Crystal & Case & Method & Remark & Result \\
\hline
Ni deposited on Ni(111) by thermal ALD, precursor Ni(Me-amd)2, first co-reactant O2, second co-reactant H2 & doses: 10 Pa for 2 s then 100 Pa for 10 s then 100 Pa for 10 s, with 5 s purges, Me-amd: N,N'-dimethylacetamidinate & a mean-field microkinetic model on rev-vdW-DF2 (worse than guessing on published processes) & this model missed its lab check; may miss an oxide, with no Hubbard U; the model has no sink for the precursor's carbon, so any that stays limits growth; self-limited growth & net Ni growth per cycle at 200 °C 0.57 atoms/nm²; net Ni growth per cycle at 300 °C 1.4 atoms/nm²; net Ni growth per cycle at 400 °C 2.4 atoms/nm² \\
thermal ALD process Ni(CH2CHCH2)(C5H5) → SiH3N(CH3)2 for NiSi on NiSi(010) with mixed Ni/Si termination, axes b < a < c & doses: 10 Pa for 2 s then 100 Pa for 10 s, with 5 s purges & a mean-field microkinetic model on r2SCAN+rVV10//rev-vdW-DF2 (worse than guessing on published processes) & this model missed its lab check; growth from the precursor alone may be false; the precursor already loosens a ligand as it lands; the model has no sink for the precursor's carbon, so any that stays limits growth; saturation is unsure, as dense layers rebuild the surface; self-limited growth, off the film's composition, with solid Si3N4 favoured & net Ni growth per cycle at 100 °C 3.2 atoms/nm²; net Si growth per cycle at 100 °C 6.5 atoms/nm² \\